DFT results

* La2RuN3 (Immm), oxygen at the nitrogen position (next to 2 Ru), 1 in 15: HSE06 (remark: doubtful: the run may have ended in a false, metastable or unconverged electronic or spin state) density of states within about 0.4 eV of the Fermi level 0.246 states/eV per atom
* La2Cu4AlSn3 (P-4m2): HISS density of states within about 0.4 eV of the Fermi level 0.307 states/eV per atom
* Au6Ag (P4/mmm), zinc at the silver position, 1 in 4: AM05 density of states within about 0.4 eV of the Fermi level 0.258 states/eV per atom
* InAl3N3P (P3m1), sulfur at the phosphorus position, 1 in 4: LDA density of states within about 0.4 eV of the Fermi level 0.079 states/eV per atom
* Nb2IrRh (P4/mmm): r2SCAN+SOC density of states within about 0.4 eV of the Fermi level 0.802 states/eV per atom
* Ba4Mg2RhCu (P-6m2), neutral rhodium antisite on the magnesium site (next to 3 Cu), 32-atom cell: HSE06 density of states within about 0.4 eV of the Fermi level 0.646 states/eV per atom
* B2 YbZn (Pm-3m), Li substituting for Zn, 1 in 16: OFR2 (remark: doubtful) density of states within about 0.4 eV of the Fermi level 0.566 states/eV per atom
* NiCu6Ru2 (Immm): vdW-DF3-opt1 density of states within about 0.4 eV of the Fermi level 0.980 states/eV per atom
* B2 PdCu (Pm-3m), Mo substituting for Pd, 1 in 16: LDA density of states within about 0.4 eV of the Fermi level 0.703 states/eV per atom
* Ba6Zn6Ge3SnSi2 (P-62m): PBEsol density of states within about 0.4 eV of the Fermi level 0.424 states/eV per atom, energy of mixing from Ba2Zn2GeSn and Ba2Zn2GeSi in the P-6m2 structure -2.142 meV/atom
* Sc9Ga3O2 (P-3m1): TM density of states within about 0.4 eV of the Fermi level 0.852 states/eV per atom
* TiNb2Mo5 (I4/mmm), chromium at the molybdenum position (next to 2 Mo, 4 Nb and 2 Ti), 10% Cr: r²SCAN (remark: doubtful: the k-mesh, or the interpolation on it, may be too coarse) density of states within about 0.4 eV of the Fermi level 0.814 states/eV per atom
* Ti2MnFeRh2Al2 (P-4m2), neutral manganese antisite on the titanium site, 32-atom cell: r²SCAN (remark: doubtful) density of states within about 0.4 eV of the Fermi level 0.400 states/eV per atom, spin polarisation near the Fermi level -3.84 %, net spin moment of the cell 8.714 μB, largest spin moment on one atom 3.581 μB
* Sr2Ni4SnSb3 (P-4m2), neutral nickel-site vacancy (site 2 of 3), 30-atom cell: r²SCAN density of states within about 0.4 eV of the Fermi level 0.560 states/eV per atom
* V8W (I4/mmm), niobium at the vanadium position (14-fold site), 1 in 24: PBEsol density of states within about 0.4 eV of the Fermi level 1.429 states/eV per atom
* MgPtPdAg (Pmmm), neutral platinum antisite on the silver site, 32-atom cell: HSE06 density of states within about 0.4 eV of the Fermi level 0.336 states/eV per atom
* Sc5GeS5 (C2/m): v2-sregTM density of states within about 0.4 eV of the Fermi level 0.224 states/eV per atom
* Zr3CoSi2 (Pnma): GAM density of states within about 0.4 eV of the Fermi level 0.743 states/eV per atom
* Ce2Ni5C3 (P4/mbm): r²SCAN density of states within about 0.4 eV of the Fermi level 0.790 states/eV per atom, spin polarisation near the Fermi level 54.10 %, largest spin moment on one atom 0.745 μB
* Fe3Co2Ni3 (P4mm), Mn substituting for Fe (site 1 of 3), 16.7% Mn: PBEsol (remark: doubtful) density of states within about 0.4 eV of the Fermi level 1.165 states/eV per atom, spin polarisation near the Fermi level -35.93 %, net spin moment of the cell 18.1 μB, largest spin moment on one atom 2.578 μB
* Mg3RhAl3Si2 (P31m), neutral Si vacancy, 54-atom cell: BEEF-vdW (remark: doubtful) density of states within about 0.4 eV of the Fermi level 0.302 states/eV per atom
* In4N2PAs (P3m1), silicon at the phosphorus position, 1 in 4: SOGGA11 density of states within about 0.4 eV of the Fermi level 0.143 states/eV per atom
* Ba2ZrCrO6 (I4/mmm), neutral chromium self-interstitial, 30-atom cell: WC density of states within about 0.4 eV of the Fermi level 0.250 states/eV per atom, spin polarisation near the Fermi level 98.10 %, net spin moment of the cell 12 μB, largest spin moment on one atom 3.358 μB
* Hf3TaSiGe (Aem2): r²SCAN density of states within about 0.4 eV of the Fermi level 0.385 states/eV per atom, shear modulus (Hill average) 113.9 GPa, Young's modulus (Hill average) 276.7 GPa, Poisson's ratio (Hill average) 0.214, longitudinal speed of sound in a polycrystal 5.007 km/s, transverse speed of sound in a polycrystal 3.019 km/s